Calculated properties

* H_i defect in amorphous In-W oxide, cation ratio In:W = 14:1, mean value over the sites: HSE06 hybrid DFT (remark: a learned potential made the glass; not checked against measurements; some of its traps are shallow in r2SCAN, and may ionise in a larger cell) energy as a hydroxyl beside two trapped electrons less that as a hydride (charge -1) -0.64 eV